Calculated properties

Crystal  Symmetry  System  Functional  Remark  E_vac − EF [eV]
NiS2 (nickel disulfide)  -  (100)-oriented film, ca. 9 Å thick, outermost sulfur exchanged for oxygen  r2SCAN  -  5.39
orthorhombic perovskite SrNbO3  -  (100)-oriented surface, 8.5 Å thick  HISS  -  2.69
Sc4O  Cmce  (110)-oriented surface, 11.2 Å thick  r2SCAN  -  2.91
V3Ga2  P4/mbm  (100)-oriented surface, 13.0 Å thick  r2SCAN  -  4.39
Hf3S2SeTe3  P31m  ultrathin sheet, 3-layer slab  rVV10  doubtful  4.79
Y4RuCu3  P4/mmm  (110)-oriented surface, 9.6 Å thick  r²SCAN+SOC  -  3.38
TaIr8  I4/mmm  (100)-oriented surface, 8.2 Å thick  MS-PBEl  -  4.75
CoNi2Al2  -  (001)-oriented film, ~7 Å thick, indexed on the ordered crystal's axes, outermost Ni replaced by Ag  TASK  -  3.90
HfCu2In  -  (110)-oriented film, slab thickness of about 9 Å  PBEsol  -  4.59
TaMo  P4/nmm  (100)-oriented surface, 4.8 Å thick  r2SCAN  -  3.78
Fe2PtAu  -  (110)-oriented film, slab thickness of about 8 Å  LDA  -  5.27
Nb4B2SnGe  P-6m2  (11-20)-oriented surface, 8.2 Å thick  BEEF-vdW  -  4.16